DFT results

Crystal & Space group & System & Theory & Remark & Bulk resistivity at room temperature [micro-ohm cm] & observed \\
\hline
alpha-Ti & P63/mmc & -0.8% uniaxial strain along [1-100] & PBEsol & - & 48.4 & unstrained Ti (α, hcp, P63/mmc): resistivity 42 μΩ cm (293 K) \\
Ti4GePN2 & P-6m2, hexagonal & - & r2SCAN & - & 24.5 & - \\
Ti2TaW3 & P3m1 & - & r2SCAN & - & 19.2 & - \\
TaWMo4 & P-3m1, trigonal & - & PBEsol & - & 4.6 & - \\
NiAgTe & F-43m, cubic & - & r2SCAN & - & 21.1 & - \\
Sc3RuGaAl2Ge2 & Amm2 & - & r2SCAN & doubtful & 50.9 & - \\
Zr2Ni2GeSi & P4mm, tetragonal & cell parameters taken from Nb2Ni2GeSi & r2SCAN & - & 27.6 & - \\
Sc2SnTe & R3m & - & r2SCAN & doubtful & 42.2 & - \\
Mo2WAl & Fm-3m, cubic & - & PBEsol & - & 18.4 & - \\
ordered In0.5Al0.5Ag3 & P4/mmm, tetragonal & - & PBEsol & - & 5.8 & - \\
NbW2Mo & Fm-3m, cubic & - & r2SCAN & - & 5.1 & - \\
TaW3Nb2 & Cmm2 & on the lattice of TaW3Mo2 & r2SCAN & - & 10.1 & - \\